Simulation summary

[r2SCAN] La₂Sn₂O₅Se₂ (I4/mmm, No. 139): mean electron mass = 0.18 m_e